Calculated properties

## La3NiIn11 (P4/mmm)
DFT (r2SCAN) results
real relative permittivity (n² − k²) at 633 nm: -16
imaginary part of the relative permittivity at 633 nm: 26

## C₇H₁₂N₂O₂ (P1̄)
r²SCAN+rVV10 results
shear modulus: 8.6 GPa
Young's modulus E: 22.0 GPa
transverse contraction ratio: 0.28
ρ_calc: 1.42 g/cm³
B: 15.6 GPa
universal anisotropy factor A_U: 2.0

## Zn₅Mg₁₂Ca (Immm)
DFT (r2SCAN) results
C_abs/V of a small sphere in water (400–700 nm): 9.0 μm²/μm³
C_abs/V of a small sphere in water (700–1350 nm): 2.1 μm²/μm³

## PuSrGe (P4/nmm)
DFT (r2SCAN) results
computed electronic band gap: 0.00 eV

## Cs₂Mg(SCN)₄·2H₂O (C2/c)
r²SCAN+rVV10 results
atomic volume: 17.1 Å³/atom

## Ga₂CoTi (Cmcm)
DFT (r2SCAN) results
3d-projected electron count per Ti site in the occupied bands: 2.8
barycentre of the filled part of the Ti 3d band referenced to the Fermi energy: -1.76 eV
3d-projected electron count per Co site in the occupied bands: 8.0
barycentre of the filled part of the Co 3d band referenced to the Fermi energy: -1.68 eV
4s-projected electron count per Ga site in the occupied bands: 1.1
barycentre of the filled part of the Ga 4s band referenced to the Fermi energy: -7.12 eV

## Ga₁₂ZrSc₃ (P4/mmm)
DFT (r2SCAN) results
4p-projected electron count per Ga site in the occupied bands: 2.0
barycentre of the filled part of the Ga 4p band referenced to the Fermi energy: -3.96 eV

## SnNbHf (I4/mmm)
DFT (r2SCAN) results
interband ε_2 at 3 eV: 15
interband ε_2 at 5 eV: 9.4

## SrCa5Zn4 (P4/mmm)
DFT (r2SCAN) results
C_abs/V of a small sphere in water (400–700 nm): 41 μm²/μm³
C_abs/V of a small sphere in water (700–1350 nm): 6.5 μm²/μm³

## Zn₃Au₆Sr (P2₁/c)
DFT (r2SCAN) results
ΔH_f: -0.36 eV/atom

## Sn₂Ni₃Li₅O₁₀ (P1̄)
hybrid DFT (HSE06) results
largest absolute integrated magnetization in any Ni atomic sphere: 1.66 μB
largest absolute integrated magnetization in any O atomic sphere: 0.15 μB

## TcCoF₆ (R3̄)
r²SCAN+U results
d_NN(Tc–F): 1.94 angstrom
d_NN(Co–F): 2.03 angstrom